Calculated properties

With PBE+D3(BJ), we obtain for ReVSe4 in P-6m2, hexagonal a volumetric mass density of 8.053 g/cc, an average nearest-neighbor distance of 2.495 Å, an a-axis length of 3.297 Å, a lattice constant c of 12.12 Å and a ⟨dNN⟩ (V site, 6-fold coordination) of 2.471 Å. With GGA-PBE, we obtain for ZnMgTe2 in R3m, rhombohedral a volumetric mass density of 4.479 g/cc, an average nearest-neighbor distance of 2.714 Å, an a-axis length of 4.477 Å, a lattice constant c of 22.10 Å and a ⟨dNN⟩ (Mg site, 4-fold coordination) of 2.788 Å. With GGA-PBE, we obtain for CoCu in C2/m (R-3m order) a volumetric mass density of 8.878 g/cc and an average nearest-neighbor distance of 2.498 Å. Calculations on simple cubic Bi with GGA-PBE yield a volumetric mass density of 9.863 g/cc, an average nearest-neighbor distance of 3.277 Å, an a-axis length of 3.277 Å and a minimum nearest-neighbour distance for Bi of 3.277 Å. Experimentally, Bi (native bismuth, R-3m) has a density of 9.8 g/cm³.